DFT results

r2SCAN+rVV10 shifted to the HSE06 gap run on C11H14N2O (C2/c, No. 15) finished: refractive index at 589 nm (at 17° from c) = 1.55, refractive index at 589 nm (along b) = 1.59, refractive index at 589 nm (at 37° from a) = 1.72
r2SCAN+rVV10 shifted to the HSE06 gap run on CaI6Pu (R-3, No. 148) finished: refractive index at 589 nm (across c) = 2.10, refractive index at 589 nm (along c) = 1.63